Simulation summary

Crystal	System	Theory	Remark	Result
Ru in place of one Co atom 3.8 Å below the Co/Si-terminated CoSi2(110) surface	-	BEEF-vdW on rescaled rev-vdW-DF2 geometries	the same calculation in rev-vdW-DF2 missed its lab check on pure metals	substitution energy of Ru for Co relative to solid Ru and ferromagnetic bulk Co 0.77 eV
W(110) slab with a single C-for-W substitution at 2.2 Å depth	off-site relaxation of C	RPBE on rescaled rev-vdW-DF2 geometries	the same calculation in rev-vdW-DF2 missed its lab check on pure metals	substitution energy of C for W (C referenced to gas-phase CH$_{4}$ minus 2 H$_{2}$, W to solid W) 4.13 eV; segregation energy relative to the equivalent site 4.4 Å below the surface (negative if this site is favored) -0.36 eV
Ga_Ir defect 0.8 Å beneath the Si-terminated (011) surface of IrSi	unit cell with b < a < c, Ga leaves the site during geometry optimization	rev-vdW-DF2	this method missed its lab check on pure metals	substitution energy of Ga for Ir (Ga referenced to gas-phase GaH$_{3}$ minus 3/2 H$_{2}$, Ir to solid Ir) -1.08 eV
RhAl(110) slab with one Br atom substituted at the Rh site 4.3 Å below its Al/Rh-terminated surface	-	BEEF-vdW on rescaled rev-vdW-DF2 geometries	the same calculation in rev-vdW-DF2 missed its lab check on pure metals	energy to replace one rhodium atom with bromine, referred to gaseous HBr less half a molecule of H$_{2}$ and to solid rhodium 6.16 eV
Al in place of one Si atom 5.1 Å below the Si-terminated PtSi(011) surface	axes b < a < c	RPBE on rescaled rev-vdW-DF2 geometries	the same calculation in rev-vdW-DF2 missed its lab check on pure metals	substitutional formation energy E$_{form}$ (Al supplied by solid aluminum, Si removed to solid silicon) -0.80 eV
Ge in place of one Ni atom 0.3 Å below the Ni/Si-terminated NiSi(111) surface	axes b < a < c	rev-vdW-DF2	this method missed its lab check on pure metals	substitution energy of Ge for Ni relative to solid Ge and ferromagnetic bulk Ni 1.09 eV; segregation energy relative to the equivalent site 4.0 Å below the surface (negative if this site is favored) -1.86 eV
tantalum substituted for one ruthenium atom 2.2 Å beneath the CsCl-type RuSi(110) surface terminated by both ruthenium and silicon	-	rev-vdW-DF2	this method missed its lab check on pure metals	substitutional formation energy E$_{form}$ (Ta supplied by solid tantalum, Ru removed to solid ruthenium) 1.42 eV; segregation energy relative to the equivalent site 4.2 Å below the surface (negative if this site is favored) -0.49 eV
germanium incorporated at one Sc lattice site 2.6 Å beneath the ScSi(010) surface (Sc-terminated)	axes c < a < b	BEEF-vdW on rescaled rev-vdW-DF2 geometries	the same calculation in rev-vdW-DF2 missed its lab check on pure metals; run without spin, though it may be magnetic	substitutional formation energy E$_{form}$ (Ge supplied by solid germanium, Sc removed to solid scandium) 2.96 eV